Calculated properties

With SCAN+rVV10, we obtain for ZnRh₂NiC [P4/mmm] a ΔHf of -0.10 eV per atom.
Calculations on GaVO₄ [Fd3̄m] with evGW@r2SCAN yield a calculated Eg (direct) of 6.231 eV.
With PBEsol, we obtain for BaMgAu [P4/nmm] a ΔHf of -0.54 eV per atom.
Calculations on Hf3SSeTe4 [P3m1] with HISS yield a calculated electronic band gap of 0.00 eV.
With sX-LDA, we obtain for AgPbBr3 [Pm] a calculated Eg (direct) of 3.388 eV.
With HSE06, we obtain for Cu₃Pt [R3̄m] a calculated electronic band gap of 0.00 eV. Experimentally, Cu3Pt (disordered fcc (A1), Fm-3m) has a band gap of 0 eV (metallic, no gap).
With SevenNet-0+D3(BJ) (machine-learned potential), we obtain for SeO2 [P42/mbc] (+0.75% shear strain between [110] and [001]) (remark: without LO-TO splitting) a highest Γ-point phonon frequency of 858 1/cm.
Calculations on CaZrIr [P4/nmm] with rSCAN yield a density of states within about 0.2 eV of the Fermi energy of 1.073 states/eV per atom.